L12 Pt3Pd was studied in EAM (force field), where its VRH shear modulus G equals 64.07 GPa, its E_Hill equals 178.7 GPa, its frequency of the highest optical mode at Γ in the computed cell equals 182.5 1/cm, its ΔH_mix from the Fm-3m end members Pd and Pt equals 2.102 meV per atom, its Voigt-Reuss-Hill Poisson ratio ν_VRH equals 0.395 and its longitudinal acoustic velocity (polycrystalline average) equals 4.378 km/s.
Within r²SCAN, AlCuAgNb (#99) is found to have a DOS near EF (about ±0.2 eV) of 0.292 states/eV per atom and an average vF of 6.585 10⁵ m/s.